Task: estimate the PBEsol result for the point defect Ti_{Nb} in cubic NbTa (Fd-3m) (1 in 16).
Answer: substitution energy 0.1 eV